When SrCoF6 in No. 166 (+2.25% axial strain in the [1-100] direction) is calculated with LDA+U, the maximum spin magnetic moment on a single atom is 3.467 Bohr magnetons.

We ran SevenNet-l3i5 (machine-learned potential) on RbNaAg4Au2S4 in No. 12 and found that its maximum zone-centre phonon frequency ω_max of the modelled cell is 341.5 cm⁻¹.

When Cd5OTe4 in No. 119 is calculated with DFT (PBEsol), the cell volume per atom is 29.2 Å³ per atom.

We ran DFT (PBEsol) on ZnTa3B8 in No. 191 and found that its density of electronic states g(E) within roughly 0.4 eV on either side of the Fermi level is 0.234 states/eV per atom.